DFT results

Formula; Symmetry; System; expt.; Method; Remark; Result
melilite-type La₂Si₃N₄O₃(100) surface; -; 11.7 Å thin film; -; DFT (PBEsol); -; E_vac − E_CBM 2.20 eV
TiGeSi(001) surface; C2/c; 8.7 Å thin film; -; DFT (PBEsol); -; electronic density of states near the Fermi level (within about 0.2 eV) 0.765 states/eV per atom
Si5C; I-4m2; (100) surface, 3.6 Å film, hydrogen-capped; -; r2SCAN+rVV10; -; ionization energy 4.47 eV
AgCrSe₂; R3m; Cu(Ag) center, 1 in every 7 substituted; -; DFT (r2SCAN); -; "a-axis length 3.730 Å; length of lattice vector c 20.79 Å; avg. dopant–NN distance (4 neighbors) 2.547 Å; volume change per atom -1.288 %"
C54 TiSi2; Fddd; (100) surface, 7.1 Å film; -; DFT (PBEsol); -; "nearest-neighbor distance averaged over all atoms 2.457 Å; distance between the top and bottom atomic planes of the slab 5.894 Å; separation of the closest pair of atoms 2.403 Å"
NiSi2; Fm-3m; Mn substituting for Ni, 1 in 8; -; DFT (PBEsol); -; ΔE_sub -0.25 eV
BiSbTe₃; P2/m; -; -; DFT (LDA); -; formation energy from the elements -0.17 eV/atom
TiTaNbC3; Imm2; -; -; MACE-MPA-0 (machine-learned potential); without LO-TO splitting; highest phonon wavenumber at q = 0 (without LO–TO splitting) 660 1/cm
Bi₂InSbS₂Te₄; -; Zr(Bi) center (site 2 of 2) in a sheet, 1 in every 4 substituted; -; r2SCAN+rVV10; doubtful; ionization energy 4.98 eV
Ti₂V₂SiGe₃; Fmm2; -; -; PET-OMat-S (machine-learned potential); -; formation energy from the elements -0.32 eV/atom
Hf₂ZrS₆; C2/m; -; -; PBE+D3(BJ); -; "a-axis length 13.08 Å; b lattice parameter 3.610 Å; length of lattice vector c 8.488 Å; mass density 5.471 g/cm3; nearest-neighbor distance averaged over all atoms 2.537 Å; cell angle beta (conventional cell) 104.0 degrees"
BiInAsSb; R3m; Bi(As) (q = 0) center, simulation box of 28 atoms; -; DFT (PBEsol); -; "mean outward displacement of first-shell atoms from the defect site 0.218 Å; greatest distance moved by any host atom 0.278 Å"
Ti₂GeSi₃; C2; As(Si) center (next to 5 Si and 5 Ti), 5.56% As doping; -; PW91; -; electronic density of states near the Fermi level (within about 0.4 eV) 0.351 states/eV per atom
Pb₄S₂SeTe; C2/m; -; -; DFT (r2SCAN); doubtful; average electron effective mass 0.16 m_e
CuO(101) surface; P4₂/mmc; 7.6 Å thin film; -; r2SCAN+D3(BJ); doubtful: it includes the strain energy of another functional's geometry; specific surface energy 1.06 J m⁻²
Bi₄Se₃Te₃; Cm; Se(Bi) (q = 0) center (site 1 of 4), simulation box of 30 atoms; -; DFT (LDA); doubtful; "net spin magnetisation per cell 0.231 μ_B; maximum local spin moment 0.038 μ_B"
Sc₅AlN₆(100) surface; C2/m; 13.2 Å thin film; -; DFT (PBEsol); -; specific surface energy 1.22 J m⁻²
CaHF(110) surface; F4̄3m; 11.5 Å thin film; -; DFT (PBE); doubtful: it includes the strain energy of another functional's geometry; specific surface energy 0.53 J m⁻²
Ta6InSn; Pm-3; neutral In-on-Ta antisite, 32-atom cell; -; DFT (PBE); -; "mean outward displacement of first-shell atoms from the defect site 0.062 Å; greatest distance moved by any host atom 0.103 Å"
Cr(111) surface; Im3̄m; 7.3 Å thin film; -; AM05; -; electronic density of states near the Fermi level (within about 0.2 eV) 0.939 states/eV per atom
MoCoSi; F4̄3m; -; -; DFT (r2SCAN); -; net magnetization 0.30 μ_B/atom
MgAgAs-type TiPtGe(110) surface; -; 4.2 Å thin film; -; DFT (LDA); -; E_vac − E_CBM 4.49 eV
ScSbSe₂Te; R3m; -; -; DFT (PBE); -; computed direct band gap 0.646 eV
zinc-blende AlP(110) surface; -; 9.7 Å thin film; -; DFT (r2SCAN); -; ionization energy 6.00 eV
MnBi₂Se₂Te₂; R3̄m; V(Se) (q = 0) center, simulation box of 28 atoms; -; PBE+D3(BJ); -; "net spin magnetisation per cell 20 μ_B; maximum local spin moment 4.290 μ_B"
LaPd₂Sb₂; P4/nmm; -; a = 4.568, c = 10.266 Å (CaBe2Ge2 type, polycrystal, x-ray diffraction); DFT (r2SCAN); -; "a-axis length 4.698 Å; length of lattice vector c 10.41 Å; mass density 8.602 g/cm3; nearest-neighbor distance averaged over all atoms 2.805 Å; separation of the closest pair of atoms 2.606 Å"
CdBe₄Se₅(100) surface; I4̄m2; 7.4 Å thin film; -; LAK; doubtful: it includes the strain energy of another functional's geometry; specific surface energy 0.43 J m⁻²
Al3B2P5; Imm2; (100) surface, 3.6 Å film; -; DFT (PBE); -; ionization energy 5.64 eV
SiC(010) surface; Cm; 7.0 Å thin film; SiC (phase not stated): mean surface energy 2.8 J/m² (ceramic); MACE-MPA-0 (machine-learned potential); -; specific surface energy 1.18 J m⁻²
white tin (Sn); -; (100) surface plane, 11.9 Å thin film; Sn (I41/amd): mean surface energy 0.685 J/m² (solid-vapour, at the melting point); CHGNet 0.3.0 (machine-learned potential); -; specific surface energy 0.14 J m⁻²
WC-type MoC(112̄0) surface; -; 7.3 Å thin film; -; DFT (r2SCAN); -; specific surface energy 3.56 J m⁻²
Pb₂SnSeTe₂; Imm2; -; -; PET-OMat-S (machine-learned potential); -; minimum optical phonon frequency ω_min at the Γ point (imaginary modes negative) -29.53 1/cm